Calculated properties

| Crystal | Symmetry | Method | Result |
|---|---|---|---|
| triclinic Na2CoU2(C2O4)6·4H2O | P-1 | r2SCAN+U | modulus of the cobalt nuclear quadrupole coupling e²Qq/h 108 MHz; max. NQR freq. (Co) 20.9 MHz |
| tetragonal LiAlBr4 | I-4 | r2SCAN+rVV10 | modulus of the aluminum nuclear quadrupole coupling e²Qq/h 0.297 MHz; max. NQR freq. (Al) 0.089 MHz; bromine electric field gradient (Vzz) 27.2 ×10²¹ V/m²; ηQ(Br) 0.34; modulus of the bromine nuclear quadrupole coupling e²Qq/h 203 MHz; max. NQR freq. (Br) 104 MHz |
| orthorhombic BaNi5Ge2 | Immm | r2SCAN | modulus of the germanium nuclear quadrupole coupling e²Qq/h 18.0 MHz; max. NQR freq. (Ge) 2.95 MHz |
| hexagonal La3AgIn3Ge2 | P-62m | r2SCAN | modulus of the germanium nuclear quadrupole coupling e²Qq/h 63.4 MHz; max. NQR freq. (Ge) 10.6 MHz |
| tetragonal Sr2Au4InSi3 | P-4m2 | r2SCAN | modulus of the indium nuclear quadrupole coupling e²Qq/h 180 MHz; max. NQR freq. (In) 30.0 MHz |
| monoclinic MnNiSb4 | P2/m | r2SCAN | modulus of the nickel nuclear quadrupole coupling e²Qq/h 1.78 MHz; max. NQR freq. (Ni) 0.955 MHz |
| Ca2Ag3ZnSn4 | P-4m2 | r2SCAN | modulus of the zinc nuclear quadrupole coupling e²Qq/h 5.43 MHz; max. NQR freq. (Zn) 1.63 MHz |
| trigonal BiZrTaO6 | P-31c | r2SCAN | modulus of the zirconium nuclear quadrupole coupling e²Qq/h 25.7 MHz; max. NQR freq. (Zr) 7.71 MHz; tantalum electric field gradient (Vzz) 8.40 ×10²¹ V/m²; ηQ(Ta) 0.00; modulus of the tantalum nuclear quadrupole coupling e²Qq/h 644 MHz; max. NQR freq. (Ta) 138 MHz |
| rhombohedral HfTa(PO4)3 | R3c | r2SCAN | modulus of the tantalum nuclear quadrupole coupling e²Qq/h 22.7 MHz; max. NQR freq. (Ta) 4.86 MHz; phosphorus electric field gradient (Vzz) -2.28 ×10²¹ V/m²; ηQ(P) 0.34 |
| triclinic C14H26MgO20S2 | P-1 | r2SCAN+rVV10 | modulus of the sulfur nuclear quadrupole coupling e²Qq/h 3.61 MHz; max. NQR freq. (S) 1.94 MHz |
| InAsO4·H2O | P-1 | r2SCAN | modulus of the arsenic nuclear quadrupole coupling e²Qq/h 32.6 MHz; max. NQR freq. (As) 17.6 MHz |
| rhombohedral Ca6V2N6H | R-3 | r2SCAN | modulus of the vanadium nuclear quadrupole coupling e²Qq/h 7.93 MHz; max. NQR freq. (V) 1.66 MHz; nitrogen electric field gradient (Vzz) 3.06 ×10²¹ V/m²; ηQ(N) 0.74; modulus of the nitrogen nuclear quadrupole coupling e²Qq/h 1.51 MHz; max. NQR freq. (N) 1.41 MHz |